{"compound": "Ga2AlN3", "space_group": "Cmc21", "system": "carbon atom occupying a nitrogen lattice site", "method": "the study of a defect (r²SCAN+rVV10, along one configuration coordinate)", "width of the acceptor-related luminescence band at room temperature [eV]": 0.45, "defect electron-phonon coupling strength (Huang-Rhys S)": 7.8}
{"compound": "CuMgPS4", "space_group": "I-4", "system": "Ni on Cu's site", "method": "the study of a defect (r²SCAN, along one configuration coordinate)", "width of the acceptor-related luminescence band at room temperature [eV]": 0.32, "defect electron-phonon coupling strength (Huang-Rhys S)": 7.2}
{"compound": "Sr3SbBr3", "space_group": "Pm-3m", "system": "selenium atom occupying a bromine lattice site", "method": "the study of a defect (r²SCAN, along one configuration coordinate)", "width of the acceptor-related luminescence band at room temperature [eV]": 0.28}
{"compound": "KP4N7", "space_group": "Pnma", "system": "carbon atom occupying a nitrogen lattice site", "method": "DFT (r2SCAN)", "width of the acceptor-related luminescence band at room temperature [eV]": 0.73}
{"compound": "AgCdZnAlS4", "space_group": "I-4", "system": "Pd on Ag's site", "method": "the study of a defect (r²SCAN+rVV10, along one configuration coordinate)", "width of the acceptor-related luminescence band at room temperature [eV]": 0.36, "defect electron-phonon coupling strength (Huang-Rhys S)": 16.6}
{"compound": "LiMg2CdAlS5", "space_group": "Cc", "system": "silver atom occupying a cadmium lattice site", "method": "the study of a defect (r²SCAN+rVV10, along one configuration coordinate)", "width of the acceptor-related luminescence band at room temperature [eV]": 0.37, "defect electron-phonon coupling strength (Huang-Rhys S)": 10.1}
{"compound": "Al7Si28BC28N8", "space_group": "P3m1", "system": "scandium atom occupying a silicon lattice site", "method": "the study of a defect (r²SCAN, along one configuration coordinate)", "width of the acceptor-related luminescence band at room temperature [eV]": 0.46, "defect electron-phonon coupling strength (Huang-Rhys S)": 5.1}
{"compound": "GaCH3Te", "space_group": "P312", "system": "zinc atom occupying a gallium lattice site", "method": "the study of a defect (r²SCAN+rVV10, along one configuration coordinate)", "width of the acceptor-related luminescence band at room temperature [eV]": 0.25, "defect electron-phonon coupling strength (Huang-Rhys S)": 6.6}